Q: What does r²SCAN give for an O atom (bonded to 2 In and 2 Zn; 2.86 Å from the defect) at interstitial H (charge -1; as H on metal; nearest metals Zn at 1.8 Å, Ga at 1.8 Å, In at 2.1 Å, In at 2.7 Å and Zn at 3.1 Å) in amorphous InGaZnO4 (remark: such values missed their lab check; a learned potential made the glass; usually not the lowest form at this charge)?
A: The C_Q(¹⁷O) is -3.43 MHz and the EFG asymmetry parameter η is 0.45.